Simulation summary

According to r2SCAN, PdCdH [P4/mmm] has a bulk modulus B_0 of 109 GPa.
According to r2SCAN, EuMg5Bi2Sb2 [P-3m1, #164] has a modulus of elasticity in shear of 21.5 GPa and a Young's modulus of 55 GPa.
According to r2SCAN, BaMo3O3N2 [P-4m2, #115] has a bulk modulus B_0 of 229 GPa.
According to r2SCAN, cesium hexafluoroaurate [F-43m, #216] has an E_f of -1.69 eV atom⁻¹.
At the r2SCAN level, BiOsO4 [C2/c] shows a mean atomic volume of 12.7 A^3/atom.
At the r²SCAN+rVV10 level, OsC2O2Cl2 [C2/c, #15] shows a total magnetic moment per atom of 0.00 Bohr magnetons per atom.
According to PBE, CsMnTe2 [C2/c] has a density of 4.55 g/cm³ and an E_coh per atom of 2.93 eV atom⁻¹.
At the r2SCAN level, KSiON [Pca21, #29] shows a bulk modulus B_0 of 95 GPa.
According to r2SCAN, TiBeSi2 [P4/nmm, #129] has a calculated energy gap of 0.00 eV.
According to PBE, Li5Fe2N4 [I222] has a density of 3.22 g/cm³, a formation energy ΔE_cp relative to the most competing phases of 18 meV atom⁻¹ and an E_coh per atom of 3.94 eV atom⁻¹.
According to r2SCAN, phosphorus tetroxide [C2/c, #15] has a total magnetic moment per atom of 0.00 Bohr magnetons per atom.
According to r2SCAN, NaZrIrSn [F-43m, #216] has a density of 9.78 g/cm³ and an E_coh per atom of 4.83 eV atom⁻¹.
At the r2SCAN level, PrMgZn2 [Fm-3m] shows an E_f of -0.36 eV atom⁻¹.
At the PBE level, Ba2BiI [R-3m] shows an E_f of -1.34 eV atom⁻¹.
According to r²SCAN+U, LiFeF4 [P21212] has a calculated minimum direct energy gap of 3.90 eV.
According to r2SCAN, ScCr2Al4 [I4/mmm, #139] (spin-paired calculation) has a bulk modulus B_0 of 137 GPa.